DFT results

| Compound | Space group | Functional | Result |
|---|---|---|---|
| Ba3Hf2SnO9 | P-3m1 | G0W0 with the Bethe-Salpeter equation (from r2SCAN) | lowest G₀W₀-BSE excitation energy at Q = 0 6.05 eV; theoretical electron–hole binding energy counted in the optical gap E_opt 0.71 eV |
| Rb3Ca2Br7 | I4/mmm | G0W0 with the Bethe-Salpeter equation (from r2SCAN) | lowest G₀W₀-BSE excitation energy at Q = 0 6.42 eV; theoretical electron–hole binding energy counted in the optical gap E_opt 0.83 eV |
| Cs3Sr2Cl7 | I4/mmm | G0W0 with the Bethe-Salpeter equation (from r2SCAN) | lowest G₀W₀-BSE excitation energy at Q = 0 7.01 eV; theoretical electron–hole binding energy counted in the optical gap E_opt 1.25 eV |
| CsNa2Pb2Cl7 | P4/mmm | G0W0 with the Wannier-Mott model (from r2SCAN) | lowest G₀W₀-BSE excitation energy at Q = 0 3.82 eV |